First-principles data

formula	symmetry	method	ΔHf [eV per atom]
trigonal W2TeSe3	#164	r²SCAN+rVV10	-0.45
trigonal Sc10Sn6N	#162	DFT-r2SCAN	-0.92
Rh	Amm2	DFT-r2SCAN	0.07
rhombohedral CaFeVSb2(PO4)6	#146	r²SCAN+U	-2.38
orthorhombic CeRh2As	#62	DFT-r2SCAN	-0.94
RbCa23Zr3TaO32	Amm2	r²SCAN0	-3.27
triclinic Ba11PbBi8W4O36	#1	DFT-r2SCAN	-2.33
W9Tc11Zn3Si37	P4	DFT-r2SCAN	-0.39